Calculated properties

| compound | symmetry | theory | remark | result | expt. |
|---|---|---|---|---|---|
| monoclinic ordered Mg0.5Zn0.5Br2 | C2/m | HSE | - | theoretical smallest valence-to-conduction band separation at the same k-point 4.67 eV; theoretical band gap in the presence of spin-orbit coupling 4.51 eV; theoretical smallest same-k valence-to-conduction gap with SOC 4.51 eV | - |
| triclinic Li2C2N8·2H2O | P-1 | GW (G0W0@r2SCAN) | - | theoretical smallest valence-to-conduction band separation at the same k-point 7.51 eV; quasiparticle weight at the valence band maximum 0.81; renormalisation factor Z at the conduction-band minimum 0.82 | - |
| monoclinic C12H9CoO4 | C2/c | HSE | - | theoretical smallest valence-to-conduction band separation at the same k-point 4.10 eV; theoretical band gap in the presence of spin-orbit coupling 4.09 eV | - |
| monoclinic Ac2YK3O6 | C2/m | HSE | - | theoretical smallest valence-to-conduction band separation at the same k-point 4.76 eV; theoretical band gap in the presence of spin-orbit coupling 4.55 eV; theoretical smallest same-k valence-to-conduction gap with SOC 4.62 eV | - |
| Ba2YV3O11 | P21/c | r²SCAN | - | theoretical smallest valence-to-conduction band separation at the same k-point 3.86 eV | - |
| monoclinic AlGaS3 | C2/m | HSE | - | theoretical smallest valence-to-conduction band separation at the same k-point 2.95 eV; theoretical band gap in the presence of spin-orbit coupling 2.91 eV | - |
| K2SrVB5O12 | P21 | HSE | - | theoretical smallest valence-to-conduction band separation at the same k-point 5.70 eV; theoretical band gap in the presence of spin-orbit coupling 5.69 eV | - |
| monoclinic C2H9GaN2 | Cc | HSE | - | theoretical smallest valence-to-conduction band separation at the same k-point 5.31 eV; theoretical band gap in the presence of spin-orbit coupling 5.29 eV | - |
| trigonal FeAcN2 | P3121 | HSE | - | theoretical smallest valence-to-conduction band separation at the same k-point 2.58 eV; theoretical band gap in the presence of spin-orbit coupling 2.34 eV | - |
| BaPb3Cl8 | I4/mmm | HSE | - | theoretical smallest valence-to-conduction band separation at the same k-point 4.74 eV; theoretical band gap in the presence of spin-orbit coupling 3.82 eV; theoretical smallest same-k valence-to-conduction gap with SOC 4.29 eV | - |
| triclinic C9H14N2O2 | P-1 | r2SCAN+rVV10 | - | theoretical smallest valence-to-conduction band separation at the same k-point 4.76 eV | - |
| rhombohedral YSiO | R-3m | HSE | - | theoretical smallest valence-to-conduction band separation at the same k-point 1.55 eV; theoretical band gap in the presence of spin-orbit coupling 1.16 eV | - |
| rhombohedral OsRbBr6 | R-3m | r2SCAN+rVV10 | - | theoretical smallest valence-to-conduction band separation at the same k-point 0.73 eV; theoretical band gap in the presence of spin-orbit coupling 0.59 eV | - |
| monoclinic KHS2O7 | P21/c | HSE | - | theoretical smallest valence-to-conduction band separation at the same k-point 7.60 eV; theoretical band gap in the presence of spin-orbit coupling 7.58 eV | - |
| BaPm2PtO5 | P4/mbm | HSE | 4f levels left out | theoretical smallest valence-to-conduction band separation at the same k-point 3.98 eV; theoretical band gap in the presence of spin-orbit coupling 3.69 eV; theoretical smallest same-k valence-to-conduction gap with SOC 3.82 eV | - |
| triclinic ordered Ge0.1875Si0.8125 | P1 | r²SCAN | - | theoretical smallest valence-to-conduction band separation at the same k-point 0.87 eV | - |
| monoclinic C8H3Cl2FN2 | P21/c | HSE | - | theoretical smallest valence-to-conduction band separation at the same k-point 3.68 eV; theoretical band gap in the presence of spin-orbit coupling 3.68 eV | - |
| trigonal InScCdCl6 | P312 | r2SCAN+rVV10 | - | theoretical smallest valence-to-conduction band separation at the same k-point 2.55 eV | - |
| monoclinic Bi8K2Se13 | C2/m | HSE | - | theoretical smallest valence-to-conduction band separation at the same k-point 1.47 eV; theoretical band gap in the presence of spin-orbit coupling 0.69 eV; theoretical smallest same-k valence-to-conduction gap with SOC 0.84 eV | Bi8K2Se13 (phase not stated): band gap = 0.76 eV; Bi8K2Se13 (β, P21/m): band gap = 0.59 eV (298 K) |
| monoclinic Mn3O6H | Cm | r2SCAN+U | - | theoretical smallest valence-to-conduction band separation at the same k-point 1.18 eV | - |
| cubic ordered CsBr0.25Cl0.75 | Pm-3m | HSE | - | theoretical smallest valence-to-conduction band separation at the same k-point 5.87 eV; theoretical band gap in the presence of spin-orbit coupling 5.71 eV; theoretical smallest same-k valence-to-conduction gap with SOC 5.71 eV | - |
| monoclinic NiF4 | C2/m | HSE | - | theoretical smallest valence-to-conduction band separation at the same k-point 5.32 eV | - |
| TlEu(SO4)2 | P2/c | HSE | - | theoretical smallest valence-to-conduction band separation at the same k-point 2.73 eV | - |
| tetragonal ordered SrSe0.25S0.75 | P4/mmm | HSE | - | theoretical smallest valence-to-conduction band separation at the same k-point 3.26 eV; theoretical band gap in the presence of spin-orbit coupling 3.15 eV; theoretical smallest same-k valence-to-conduction gap with SOC 3.15 eV | - |